Simulation summary

crystal & case & theory & remark & result \\
\hline
amorphous HfO$_2$ with 6.7×10¹⁴ OH/cm² & reaction O-H* + Hf(MeCp)2Me2 → O-Hf(MeCp)2Me* + CH4 (Hf(MeCp)2Me2 = dimethylbis(methylcyclopentadienyl)hafnium) at a full inhibitor layer of acetic acid (bound by AcOH + OH* → C2H3O2* + H2O; 6.7 per nm²), less one molecule per cell,, 1.19 nm² cell, gas at 10 Pa & transition-state theory on r2SCAN+rVV10 & not checked against measurements; a surface atom is drawn up, over an unknown barrier; one patch of a glass that a learned potential made; with estimated vibrations & Arrhenius activation energy of desorption of the gaseous product (250 °C) 0.01 eV; log10 of the prefactor of desorption of the gaseous product in s⁻¹ (250 °C) 12.9; log10 of the rate constant of desorption of the gaseous product in s⁻¹ (250 °C) 12.8 \\
amorphous Al2O3 with 7.2 OH per nm² & reaction OH* + EtOH → OEt* + H2O (EtOH = ethanol), 1.11 nm² cell, gas at 10 Pa & transition-state theory on r2SCAN+rVV10 & not checked against measurements; one patch of a glass that a learned potential made; the slab has a lower form & Arrhenius activation energy of desorption of the gaseous product (250 °C) 0.39 eV; log10 of the prefactor of desorption of the gaseous product in s⁻¹ (250 °C) 16.3; log10 of the rate constant of desorption of the gaseous product in s⁻¹ (250 °C) 12.6 \\
native copper oxide modeled as Cu$_2$O(100) with 5.6 bridging OH nm⁻² & reaction O-H* + TiCl4 → O-TiCl3* + HCl, 1.43 nm² cell, gas at 10 Pa & transition-state theory on optB88-vdW//r2SCAN+rVV10 & not checked against measurements; other bonds change too; with estimated vibrations & Arrhenius activation energy of desorption of the gaseous product (250 °C) 0.49 eV; log10 of the rate constant of desorption of the gaseous product in s⁻¹ (250 °C) 10.8 \\
hydroxylated monoclinic ZrO$_2$($\bar{1}$11) facet bearing 4.5 bridging OH groups per square nanometer & reaction C4H9S* + H2 → BuSH + H* at a full inhibitor layer of butanethiol (bound by BuSH + OH* → C4H9S* + H2O; 3.0 per nm²), 1.33 nm² cell, gas at 10 Pa & transition-state theory on rev-vdW-DF2//r2SCAN+rVV10 & r2SCAN+rVV10 missed its lab check on layers' densities and losses; the reference surface relaxed to a lower form; the surface rearranged as it relaxed & Arrhenius activation energy of desorption of the gaseous product (250 °C) 0.98 eV; log10 of the rate constant of desorption of the gaseous product in s⁻¹ (250 °C) 8.2 \\
amorphous SiO$_2$ with 4.1×10¹⁴ OH/cm² & reaction [C2H3O2]* + MoF6 → F* + [C2H3O2]MoF5 at a full inhibitor layer of acetic acid (bound by AcOH + OH* → C2H3O2* + H2O; 3.4 per nm²), less one molecule per cell,, 1.45 nm² cell, gas at 10 Pa & transition-state theory on HSE06-D3(BJ)//r2SCAN+rVV10 & not checked against measurements; one patch of a glass that a learned potential made; the slab has a lower form; with estimated vibrations & Arrhenius activation energy of desorption of the gaseous product (400 °C) 0.88 eV; log10 of the rate constant of desorption of the gaseous product in s⁻¹ (400 °C) 12.4 \\
amorphous TiO$_2$ with 4.1×10¹⁴ OH/cm² & reaction O-[C6H11]* + Ru(EtCp)2 → O-Ru(EtCp)* + [C6H11]EtCp (Ru(EtCp)2 = bis(ethylcyclopentadienyl)ruthenium) at a full inhibitor layer of 3-hexyne (bound by hexyne + H* → C6H11*; 2.7 per nm²), 1.46 nm² cell, gas at 10 Pa & transition-state theory on rev-vdW-DF2//r2SCAN+rVV10 & not checked against measurements; one patch of a glass that a learned potential made; the separated products may be too high; with estimated vibrations & Arrhenius activation energy of desorption of the gaseous product (250 °C) 0.91 eV; log10 of the rate constant of desorption of the gaseous product in s⁻¹ (250 °C) 8.1 \\
a-Si$_3$N$_4$ with 4.3 NH$_2$/nm² and 4.3 NH/nm² & reaction C11H19O2* + H2 → Hthd + H* at a full inhibitor layer of 2,2,6,6-tetramethyl-3,5-heptanedione (enol) (bound by Hthd + NH2* → C11H19O2* + NH3; 1.7 per nm²), 1.16 nm² cell, gas at 10 Pa & transition-state theory on optB88-vdW//r2SCAN+rVV10 & r2SCAN+rVV10 missed its lab check on layers' densities and losses; its edge-sharing tetrahedra may be unusually reactive; one patch of a glass that a learned potential made; the slab has a lower form & Arrhenius activation energy of desorption of the gaseous product (250 °C) 1.02 eV; log10 of the rate constant of desorption of the gaseous product in s⁻¹ (250 °C) 8.4 \\
clean (100)-oriented TiN surface & reaction [C6H6N]* + Ru(PhEt)(Et-chd) → [C6H6N]Ru(PhEt)* + Et-chd (Ru(PhEt)(Et-chd) = (1-ethyl-1,4-cyclohexadiene)(ethylbenzene)ruthenium) at a full inhibitor layer of aniline (bound by aniline → C6H6N* + ½ H2; 4.5 per nm²), less one molecule per cell,, 1.78 nm² cell, gas at 10 Pa & transition-state theory on optB88-vdW//r2SCAN+rVV10 & not checked against measurements; with estimated vibrations & Arrhenius activation energy of desorption of the gaseous product (250 °C) 0.76 eV; log10 of the rate constant of desorption of the gaseous product in s⁻¹ (250 °C) 7.2 \\
AlN(0001), with NH2 on three in four of the top Al atoms and NH3 on the rest & reaction Ru(dmbd)(CO)3 → Ru(dmbd)(CO)2* + CO (Ru(dmbd)(CO)3 = tricarbonyl(2,3-dimethylbutadiene)ruthenium), 1.00 nm² cell, gas at 10 Pa & transition-state theory on optB88-vdW//r2SCAN+rVV10 & not checked against measurements; the polar slab has an unscreened field & Arrhenius activation energy of desorption of the gaseous product (250 °C) 0.19 eV; log10 of the rate constant of desorption of the gaseous product in s⁻¹ (250 °C) 11.9 \\
amorphous Ta2O5 with 4.7 OH per nm² & reaction O-H* + Ru(EtCp)2 → O-Ru(EtCp)* + EtCpH (Ru(EtCp)2 = bis(ethylcyclopentadienyl)ruthenium) at a full inhibitor layer of trimethoxy(propyl)silane (bound by Si(nPr)(OMe)3 + H* → SiC5H13O2* + CH4O; 1.6 per nm²), 1.27 nm² cell, gas at 10 Pa & transition-state theory on optB88-vdW//r2SCAN+rVV10 & not checked against measurements; one patch of a glass that a learned potential made; the separated products may be too high; the slab has a lower form; with estimated vibrations & Arrhenius activation energy of desorption of the gaseous product (250 °C) 0.75 eV; log10 of the rate constant of desorption of the gaseous product in s⁻¹ (250 °C) 12.4 \\
bare Cu(111) & reaction [C5HF6O2]* + Ru(tmm)(CO)3 → [C5HF6O2]Ru(tmm)(CO)2* + CO (Ru(tmm)(CO)3 = tricarbonyl(trimethylenemethane)ruthenium) at a full inhibitor layer of hexafluoroacetylacetone (enol) (bound by Hhfac → C5HO2F6* + ½ H2; 2.7 per nm²), 1.48 nm² cell, gas at 10 Pa & transition-state theory on optB88-vdW//r2SCAN+rVV10 & not checked against measurements; the separated products may be too high; with estimated vibrations & Arrhenius activation energy of desorption of the gaseous product (250 °C) 0.27 eV; log10 of the rate constant of desorption of the gaseous product in s⁻¹ (250 °C) 11.5 \\
hydrogen-passivated Si$_{0.5}$Ge$_{0.5}$(100)-(2×1) surface with a single H on every dimer atom & reaction Si-H* + HfCl4 → Si-Cl* + HfHCl3, 1.22 nm² cell, gas at 10 Pa & transition-state theory on ωB97M-V//r2SCAN+rVV10 & not checked against measurements; one random arrangement of the alloy & Arrhenius activation energy of desorption of the gaseous product (250 °C) 0.60 eV; log10 of the rate constant of desorption of the gaseous product in s⁻¹ (250 °C) 11.5 \\